Simulation summary

Be on In's site in bixbyite In2O3 (Ia-3) (on the In site with 6 O neighbours at a mean 2.19 Å, net spin 1 μB at charge 0 and 0 μB at charge -1) was studied in DD-r2SCAN (remark: the same atoms are lower as another defect), where its E(0/1−) - E_VBM equals 1.72 eV and its E_CBM - E(0/1−) equals 1.80 eV.

A chromium interstitial (Cr(i)) in indium monophosphide (InP) was studied in DFT-HSE06 (remark: a lower state may be missing; less sure for a partly filled d or f shell; a charge may not be stable; this method missed its lab check), where its E(2+/1+) - E_VBM equals 0.08 eV and its E_CBM - E(2+/1+) equals 1.33 eV.

Within r2SCAN with HSE06 band edges, an antimony atom occupying a strontium lattice site (Sb(Sr)) in cubic strontium titanium trioxide (#221) (remark: the host's gap is unsure) is found to have an E(3+/1+) - E_VBM of 1.46 eV and an E_CBM - E(3+/1+) of 1.87 eV.

A vacancy of La in rhombohedral LaAlO3 (R-3c) (in its lowest form at each charge) was studied in DFT-HSE06 (remark: not checked against measurements), where its E(1−/2−) - E_VBM equals 0.65 eV.

O interstitial defect in amorphous InGaZnO4, cooling rate = 270 K/ps (at a site where it rests at charge 0 as a peroxide ion, with O bonded to Ga at 1.90 Å, Ga at 2.04 Å, and O bonded to In at 2.31 Å, Zn at 2.31 Å, In at 2.63 Å) was studied in DFT-HSE06 (remark: a learned potential made the glass; not checked against measurements, and a related check on crystals missed; one site in one model), where its E(0/2−) - E_VBM equals 1.52 eV.

Pd_i (intralayer) in free-standing monolayer 2H-MoS2 was studied in DFT-HSE06 (remark: the same atoms are lower as another defect; such values missed their lab check), where its E(2+/1+) - E_VBM equals -0.09 eV, its E_CBM - E(2+/1+) equals 2.31 eV, its Fermi-level position of the +2/+1 charge-state transition, with the vacuum level as zero equals -6.47 eV, its E(1+/0) - E_VBM equals 0.77 eV, its E_CBM - E(1+/0) equals 1.45 eV and its Fermi-level position of the +1/0 charge-state transition, with the vacuum level as zero equals -5.60 eV.

Within DD-RSH-CAM, a platinum atom occupying a zirconium lattice site (Pt(Zr)) in t-zirconium(IV) oxide (remark: spin-orbit coupling matters here, and is left out; less sure for a partly filled d or f shell) is found to have an E(3+/0) - E_VBM of 2.19 eV, an E_CBM - E(3+/0) of 4.48 eV, an E(0/2−) - E_VBM of 3.47 eV, an E_CBM - E(0/2−) of 3.20 eV, an E(2−/4−) - E_VBM of 4.83 eV and an E_CBM - E(2−/4−) of 1.84 eV.

Within DD-RSH-CAM, a tungsten atom occupying a cerium lattice site (W(Ce)) in ceria (ceric oxide) (#225) (remark: spin-orbit coupling matters here, and is left out; less sure for a partly filled d or f shell; r2SCAN misplaces the host's 4f levels) is found to have an E(2+/1+) - E_VBM of 3.51 eV and an E_CBM - E(2+/1+) of 1.63 eV.